First-principles data

GaZr₂N (space group P6₃/mmc) / r2SCAN+D3(BJ)-ATM / formation energy -1.31 eV atom⁻¹
CdCaBaAs₂ (space group Cmc2₁) / GGA-PBEsol (remark: without LO-TO splitting) / ω_max(Γ) 233 1/cm
ScLa₄ (space group R3̄m), under 1 GPa / PET-MAD-S 1.6 (machine-learned potential) (remark: without LO-TO splitting) / ω_max(Γ) 133 1/cm
SnPd₂Cu (space group Fm3̄m) / r²SCAN / mean atomic volume 15.4 A^3/atom
Ag₃Pd (space group I4/mmm) / r²SCAN / frequency of the lowest Γ-point optical mode (negative values denote imaginary frequencies) 117.5 1/cm / phonon-limited basal-plane resistivity at room temperature 1.817 micro-ohm cm / phonon-limited resistivity along the c axis at room temperature 1.550 micro-ohm cm / total EPC strength λ 0.089 / electronic mean free path ℓ at room temperature 63.02 nm
In₄As₂PSb (space group I4̄) / r²SCAN / theoretical minimum direct band gap 0.172 eV
CdPb₂S₂Te (space group Cm) / GGA-PBEsol / highest Gamma-point phonon wavenumber of the calculated cell 223.2 1/cm
Sn₂CuCo (space group I4̄m2) / r²SCAN (remark: doubtful) / mean atomic volume 17.2 A^3/atom